Crystal; Case; Theory; Remark; Outward kinetic energy of escaped hydrogen (estimated, 6.189 eV recoil) [eV]; Outward kinetic energy of escaped hydrogen (estimated, 7.44 eV recoil) [eV]
GaAs(110) with OH on all top-layer Ga sites and H on all top-layer As sites, one per site; recoil ejection of H from the surface, H recoil perpendicular to and away from the surface, outermost site, 1 H–O surface bond, cell area 1.35 nm², 0 K; r²SCAN molecular dynamics; not checked against measurements; 0.17; 1.69